MACE-MPA-0 (machine-learned potential) run on K4ThO4 (C2/m), neutral O interstitial, 27-atom cell, from the pure elements finished: defect formation energy = -0.8 eV
DFT (r2SCAN) run on orthorhombic In3N2P (Cmc2_1, no. 36), cadmium at the indium position (site 3 of 3), 1 in every 12 substituted finished: density of states within about 0.4 eV of the Fermi level = 0.122 states/eV per atom
DFT-PBEsol run on triclinic In4GaAl3Sb8 (P1, no. 1), neutral antimony vacancy (site 5 of 8), 32-atom host supercell finished: theoretical gap between filled and empty levels = 0.000 eV
r2SCAN+SOC run on rhombohedral Ti2GaC (11-20) surface (R-3m, no. 166), t_film = 7.6 Å finished: work function = 3.3 eV
DFT (r2SCAN) run on rhombohedral RuIr3 (11-20) surface (R-3m, no. 166), t_film = 6.7 Å finished: theoretical band gap = 0.0 eV
DFT (r2SCAN) run on rhombohedral NaInSe2 (11-20) surface (R-3m, no. 166), t_film = 9.9 Å finished: electron affinity = 3.7 eV
DFT (r2SCAN) run on RbKAg2Te2 (P-3m1), Mn substituting for Ag, 1 in 8 finished: substitution energy = 0.9 eV
DFT (r2SCAN) run on KC2N2Br (C2/m) finished: volume = 23 Å³ per atom
DFT (LDA) run on tetragonal Na2CdGeO4 (I-4, no. 82), neutral germanium-on-cadmium antisite, 40-atom supercell, elemental reference states (remark: doubtful: it includes the strain energy of another functional's geometry) finished: defect formation energy = 0.6 eV
hybrid DFT (HSE06) run on tetragonal TiNi2Ga (110) surface (P4/mmm, no. 123), t_film = 4.3 Å finished: work function = 4.3 eV
hybrid DFT (HSE06) run on hexagonal Mn3Cu4Ge2 (10-10) surface (P-62m, no. 189), t_film = 17.9 Å (remark: doubtful: it includes the strain energy of another functional's geometry) finished: surface energy = 1.0 J/m²
hybrid DFT (HSE06) run on tetragonal CaMgLaAg (P4mm, no. 99), neutral calcium vacancy, 32-atom host supercell finished: density of states within about 0.4 eV of the Fermi level = 0.677 states/eV per atom